Computed values

crystal	symmetry	case	method	remark	result
amorphous InGaZnO4 (cooled at 270 K/ps)	-	O atom (bonded to 2 In and 1 Zn at 1.93 to 2.08 Å), defect-free, quenched sample 6	r2SCAN meta-GGA	such values missed their lab check; a learned potential made the glass	¹⁷O quadrupolar coupling constant C_Q 4.90 MHz; quadrupolar asymmetry 0.40
the reaction Ru(CH3)Cp(CO)2(g) + (CH3)3CNH2(g) → Ru(s) + 9/2 C2H4(g) + HCN(g) + 2 CO(g)	-	-	rev-vdW-DF2	this method missed its lab check, putting depositions too far uphill	E_elec(products) − E_elec(reactants) 6.17 eV; thermodynamic driving force as ΔG of reaction at 200 °C, each gas at 1 bar 1.56 eV; thermodynamic driving force as ΔG of reaction at 300 °C, each gas at 1 bar 0.70 eV; thermodynamic driving force as ΔG of reaction at 400 °C, each gas at 1 bar -0.15 eV
gaseous Ge2⁺	-	quartet, cation of: digermanium	ωB97X-D3(BJ)	-	germanium–germanium distance 2.362 Å
anatase TiO2	-	Cu_Ti, charge +1, spin 2, about Cs symmetry, nucleus: O with 1 Cu at 1.97 Å and 2 Ti at 2.09 to 2.28 Å, 1.97 Å from the atom with the most spin	DD-PBE0 on HSE06 geometries	a lower, rearranged state exists	isotropic hyperfine interaction with the oxygen-17 nucleus -22.8 MHz; uniaxial hyperfine constant b of the oxygen-17 nucleus (A∥ = a + 2b) -29.7 MHz; oxygen-17 quadrupole coupling constant (QCC) -13.1 MHz; local spin population from Voronoi analysis 0.984 electrons
atomic N adsorbed on fluorinated bixbyite In2O3(111), with 3.4 bridging F per nm²	-	adsorbate surface density 0.56 × 10¹⁸ m⁻²	r2SCAN+rVV10	the gap nearly closes, so it's sensitive to the cell and method; a bond of the surface opens	shortest bond from adsorbate N to surface In 2.35 Å; shortest bond from adsorbate N to surface O 1.24 Å
surface dissociation step H2(ad) → 2 H(ad) on platinum(111)	-	-	r2SCAN+rVV10//rev-vdW-DF2	the same calculation in rev-vdW-DF2 missed its lab check; the path may rise further; probably too high; it probably has a faster way to split; only an estimate, as no saddle converged	activation barrier relative to the adsorbed reactant 0.01 eV; transition-state energy referenced to the vapor-phase reactant -0.07 eV
gaseous Ir(NO)	-	name: nitrosyliridium	ωB97M-V without VV10//ωB97X-D3(BJ)	not checked against measurements	static electronic polarizability (αxx + αyy + αzz)/3 8.62 Å3
lithium- and vanadium-codoped wurtzite AlN, with 4.17% and 4.17% of cation sites occupied, respectively	-	σ = 0, single SQS configuration, Al44Li2V2N48	HSE06 hybrid DFT	-	ε⊥^S (static, E ⊥ c) 8.50; static relative permittivity εr along c at constant strain 10.54
H2SO4 attack on a TaO(OH)2-OTaO(OH)2 cluster representing Ta2O5 with Ta–O bond rupture in aqueous medium	-	explicit solvation by 3 extra waters, 1 molar etchant in preassociated form, bond from metal to entering group formed first	PBE0-D3(BJ)/SMD//B3LYP-D4	this method missed its lab check; in ωB97M-V/SMD it lies below a neighboring minimum, so is no barrier from that side; includes the metal's uptake of water; the metal may hold too few waters; forms with a further bridge, which can be much lower, were left out	Gibbs free energy of TS3 (H transfer) relative to the separated reactants at 25 °C -63.5 kJ/mol
NiAl	Pm-3m	Nb on Al's site at the antiphase boundary on (112), with a shift of 1/2[11-1]	r2SCAN meta-GGA	-	QTAIM charge of Nb in the site adjacent to the fault plane 0.78 e; dNN(Nb), site closest to fault plane 2.478 Å; Bader charge of Nb far from the fault 1.11 e; dNN(Nb) far from the fault 2.504 Å; relaxation volume at a bulk-like site far from the fault plane 7.1 Å3
aqueous-phase reaction between HF and Si(GeH3)3(OSiH3) forming SiF(GeH3)2(OSiH3) and GeH4	-	undissociated solutes at 1 mol L⁻¹ in pure water, no explicit solvent molecules	PBE0-D3(BJ)/SMD//B3LYP-D4	checked against only a few measurements; the continuum hydrates HF too weakly	free energy of reaction ΔGr (T = 25 °C) -98.7 kJ/mol
the fourth transition state in the aqueous cleavage of the Zr-O bond of Zr(OH)3-OZr(OH)3 (a cluster model of ZrO2) by HF2⁻ with NH4⁺	-	3 further explicit waters, etchant at 1 mol/L, its parts already together, a path on which the metal first binds the new group; at this point: Zr-O breaks	ωB97M-V/SMD//B3LYP-D4	-	bond order (Wiberg) of the Zr–O linkage to the departing fragment 0.05; charge of the central Zr in Knizia's intrinsic atomic orbital scheme 1.84 e; IAO atomic charge on the departing O atom -0.85 e
gas-phase ion-pair production with cation rearrangement (e⁻ + CoH2Cl → CoH2⁺ + Cl⁻ + e⁻)	-	-	PBE0-D3(BJ)//ωB97X-D3(BJ)	not checked against measurements; a ground state's spin is unsure; a species has a lower, rearranged form	thermodynamic threshold energy at 0 K 6.03 eV
solid Co(C7H10N2)2(C8H5F3NO)2 (C7H10N2 has SMILES CN(C)c1ccncc1, C8H5F3NO has SMILES [O-]C(=Cc1ccccn1)C(F)(F)F)	-	molecular crystal, SG P-1, 1 f.u./primitive cell	rev-vdW-DF2	this method missed its lab check on differences between like compounds; probably too high, as the crystal has no thermal expansion or disorder; a free molecule has an imaginary mode; a very soft mode may overstate the entropy and pressure	sublimation entropy ΔS_sub at 298 K and 1 bar 325 J/(mol K)
Si0.5Ge0.5(100)-(2×1), with one H on each dimer atom	-	reaction Si-H* + GeH4 → Si-GeH3* + H2, 1.22 nm² cell, gas at 10 Pa	transition-state theory on HSE06-D3(BJ)//r2SCAN+rVV10	r2SCAN+rVV10 missed its lab check on sticking probabilities; one random arrangement of the alloy; other bonds change too; with estimated vibrations	log10 of the first-order rate constant for reaction of the adsorbed species, in s⁻¹, at 250 °C -9.2
mono-F-terminated Si(100)-(2×1) (one F bonded to each dimer atom)	-	etch step (*Si)2(*SiF)Si• + Cl2(g) → (*Si)2(*SiF)SiCl + Cl(g) (the dangling bond taking Cl from Cl2), cell area 1.18 nm²	RPBE//r2SCAN+rVV10	not checked against measurements; other bonds change too; without the halogen atom's spin-orbit coupling	energy of reaction between the separated reactants and the separated products -1.23 eV
am-SiO2 with a surface OH concentration of 4.1 per nm²	-	surface O atom (bonded to Si, and to Si of the adsorbate; 0.4 Å below the adsorbate-free surface's top heavy atom) beside the adsorbed product of the step O-H* + SiMe3(NEt2) → O-SiMe2(NEt2)* + CH4, adsorbed at a surface density of 0.69 × 10¹⁴ per cm²	HSE06 ΔSCF on r2SCAN+rVV10 geometries	its lab check passed, but had no case like this; one small patch, and a learned potential made the glass; the surface is metastable, as it has a lower form; the product may have lower forms	O 1s core-electron binding energy (CEBE) from the adsorbate-free substrate's vacuum level on a scale anchored to one measured line 537.67 eV; oxygen 1s core-electron binding energy shift (ΔCEBE) from the same level in the substrate -0.50 eV
conversion of aqueous [Zn(H2O)6]²⁺ to [Zn(C2H2N3)(H2O)5]⁺ by uptake of C2H2N3⁻ and loss of H2O	-	ligand, in any protonation state: 1,2,4-triazole	DLPNO-CCSD(T)/CBS//B3LYP-D4 plus ωB97M-V/SMD solvation with no outer waters	the same calculation in ωB97M-V/SMD missed its lab check; the method's mean absolute error on like measurements is 9.5 log units	binding constant expressed as log10 K at 25 °C 8.5
elementary step MoO2(HCl)N* → MoO2N* + HCl* on the Mo/N termination of β-Mo2N(001)	-	-	harmonic transition-state theory on r2SCAN+rVV10//rev-vdW-DF2	the same calculation in rev-vdW-DF2 missed its lab check on barriers; only an estimate, as no saddle converged; further bonds break past the saddle	log10(k1/s⁻¹), forward step, T = 200 °C 11.9; log10(k1/s⁻¹), forward step, T = 300 °C 12.0; log10(k1/s⁻¹), forward step, T = 400 °C 12.0; log10 of the reverse rate coefficient in s⁻¹ per surface site at 300 °C, for unit coverages of the reacting species 10.7
wz-ZnO with a cation-site Mg concentration of 16.7%	-	film orientation (0001), +3% biaxial strain, Zn40Mg8O48 simulation cell, one quasi-random structure	DFT-LDA	not checked against measurements	k_t² 22.0 %
net reaction IrF6(gas) + 3 CH3CH2OH(gas) → Ir(solid) + 3 CH3CHO(gas) + 6 HF(gas)	-	-	r2SCAN+rVV10//rev-vdW-DF2	this method missed its lab check, putting depositions too far uphill	E_elec(products) − E_elec(reactants) -2.82 eV; thermodynamic driving force as ΔG of reaction at 200 °C, each gas at 1 bar -6.75 eV; thermodynamic driving force as ΔG of reaction at 300 °C, each gas at 1 bar -7.48 eV; thermodynamic driving force as ΔG of reaction at 400 °C, each gas at 1 bar -8.21 eV
gas-phase dissociative ionization e⁻ + c-C4H6F2 → C4H5F2 (SMILES FC1(F)[CH]CC1) + H⁺ + 2 e⁻	-	parent molecule: 1,1-difluorocyclobutane	ωB97M-V//ωB97X-D3(BJ)	-	thermodynamic threshold energy at 0 K 17.74 eV
Ru substituting for Si at the Σ11 (113)[1-10] symmetric tilt grain boundary in fluorite CoSi2	-	one solute atom per 0.94 nm²	DFT (PBEsol)	not checked against measurements; the fracture surfaces are metastable	free-surface minus interface segregation energy per solute atom (Rice-Wang, negative = embrittling), with the most stable site on either fracture surface -0.40 eV
gaseous AlH2I	-	name: dihydridoiodoaluminium	ωB97M-V without VV10//ωB97X-D3(BJ)	-	dipole moment 1.02 D
scission of surface-bound CHCHCHCHCCHCHCH into surface-bound CHCHCHCHC and CHCHCH on the Al termination of θ-CuAl2(001)	-	-	rev-vdW-DF2	this method missed its lab check; the surface itself rearranges	activation barrier relative to the adsorbed reactant 1.16 eV
gaseous cyclo[C(CHCH2)CHCHCHCHCH]	-	10 Pa in 100 Pa N2	unimolecular rate theory on ωB97M(2)//PBE0-D3(BJ)	the same calculation in ωB97M-V missed its lab check on main-group rates; faster routes may be missing	upper-limit log10 k_tot (k_tot in s⁻¹), single-step unimolecular dissociation, all channels, 100 °C -43.9; upper-limit log10 k_tot (k_tot in s⁻¹), single-step unimolecular dissociation, all channels, 200 °C -31.0; upper-limit log10 k_tot (k_tot in s⁻¹), single-step unimolecular dissociation, all channels, 300 °C -22.6; upper-limit log10 k_tot (k_tot in s⁻¹), single-step unimolecular dissociation, all channels, 400 °C -16.7
2H-AlN	-	C_i, charge +2, C3v symmetry, local vibrational mode: the only one, mainly a stretch of N-C	r2SCAN meta-GGA	-	Δω_harm (¹²C→¹³C at defect C) -44.4 cm⁻¹; harmonic ¹⁴N → ¹⁵N isotope shift for an N atom 1.19 Å from the defect C atom -29.2 cm⁻¹
H-terminated Si(001)-(2×1) with a subsurface C neighbour (one atom, just below the reaction site)	-	reaction BH3(g) + H* → BH2* + H2(g) (exchange with a surface group; the two bonds swap partners) at a surface Si atom, surface supercell of 2.36 nm²	r2SCAN+rVV10	-	interatomic distance of the newly created B-Si bond in the reaction product 1.90 Å
metathesis reaction IrH(CO)4 + Al(CH3)3 → Ir(CH3)(CO)4 + AlH(CH3)2 in the gas phase	-	-	r2SCAN-D4//ωB97X-D3(BJ)	not checked against measurements	298 K activation enthalpy for the singlet channel measured from the separated-reactant asymptote 171.1 kJ/mol
bare W(110)	-	reaction Hf(NMe2)4 → C8H23HfN4* + H* (by C-H scission; Hf(NMe2)4 = tetrakis(dimethylamido)hafnium) at a full inhibitor layer of 2,2,6,6-tetramethyl-3,5-heptanedione (enol) (bound by Hthd → C11H19O2* + ½ H2; 1.3 per nm²), less one molecule per cell,, 1.48 nm² cell, gas at 10 Pa	transition-state theory on optB88-vdW//r2SCAN+rVV10	not checked against measurements; with estimated vibrations	log10 of the net rate per site in s⁻¹ at 150 °C, ignoring competing reactions 4.1; log10 of the net rate per site in s⁻¹ at 250 °C, ignoring competing reactions 4.1; log10 of the net rate per site in s⁻¹ at 350 °C, ignoring competing reactions 4.0
Si28B6P4O75 glass (a borophosphosilicate with Si, B and P in the atomic proportions 14:3:2)	-	reaction P-O + HF → P-F + H-O of one molecule with one P-O bond, at a representative 1.56 Å P–O bond, attacked P coordinated by 4 O, leaving O by 1 P and 1 Si, P–O–Si angle 134°	r2SCAN on r2SCAN+rVV10 geometries	not checked against measurements; the glass is a bond-switching model	pre-reactive complex energy relative to the separated reactants (free molecule and empty glass) -0.45 eV
wurtzite Al0.75Sc0.25N with Ga on 25% of the cation sites	-	stress-free, one quasi-random Al24Sc12Ga12N48 cell, uniform polarization reversal through the layered hexagonal structure	r2SCAN meta-GGA	not checked against measurements	energy barrier to polarisation reversal, ΔEb 197.4 meV per formula unit; ΔE(reversed − initial), same dopant site occupancy 3.6 meV per formula unit